{"compound": "YRhH6", "space_group": "R-3m", "method": "TPSS", "energy of formation [eV per atom]": -0.4}
{"compound": "Mn2Fe3Ge", "space_group": "P63/mmc", "method": "LDA", "remark": "doubtful: it includes the strain energy of another functional's geometry", "energy of formation [eV per atom]": 0.2}
{"compound": "HfFeHg4", "space_group": "No. 216", "method": "PBEsol", "energy of formation [eV per atom]": 0.5}
{"compound": "CrRuFeGa", "space_group": "No. 216", "method": "PBEsol", "energy of formation [eV per atom]": -0.1}
{"compound": "PtCu3Al4", "space_group": "No. 123", "method": "PBEsol", "energy of formation [eV per atom]": -0.4}
{"compound": "SrSiF6", "space_group": "No. 148", "method": "PBEsol", "energy of formation [eV per atom]": -3.5}
{"compound": "Cu2Bi", "space_group": "No. 194", "method": "PBEsol", "energy of formation [eV per atom]": 0.4}
{"compound": "InGa5AsSb5", "space_group": "P3m1", "method": "OFR2", "energy of formation [eV per atom]": -0.2}
{"compound": "Ir3Co4Ni", "space_group": "No. 99", "method": "MACE-MPA-0 (machine-learned potential)", "energy of formation [eV per atom]": 0.1}
{"compound": "Hf2TiMo3C2", "space_group": "No. 156", "method": "RPA@PBEsol", "remark": "doubtful: it includes the strain energy of another functional's geometry", "energy of formation [eV per atom]": -0.2}
{"compound": "Y2Li2In", "space_group": "No. 127", "method": "PBEsol", "energy of formation [eV per atom]": -0.1}
{"compound": "Zr3Ti2VCu2", "space_group": "No. 5", "method": "HSE06", "remark": "doubtful: it includes the strain energy of another functional's geometry", "energy of formation [eV per atom]": 0.0}